Rh₃Sn₂Bi [P6/mmm] was studied in r²SCAN, where its bulk modulus equals 142 GPa.
Mn₃Nb₈O₁₆ [P-1] was studied in r²SCAN, where its bulk modulus equals 126 GPa.
VRe₂C₂ [P6₃/mmc] was studied in r²SCAN, where its bulk modulus equals 367 GPa.
TiPd₃Zn₂ [P2/m] was studied in r²SCAN, where its bulk modulus equals 159 GPa.
Cu₂Mo₄O₁₃ [P-1] was studied in r²SCAN, where its bulk modulus equals 59 GPa.
Within r2SCAN+rVV10, V₂Se₉ [C2/c] is found to have a bulk modulus of 20 GPa.
Within r²SCAN, InGaO3 [Pna21] is found to have a bulk modulus of 144 GPa.
Within r2SCAN+rVV10, 2H-MoSeS [P63mc] is found to have a bulk modulus of 55 GPa.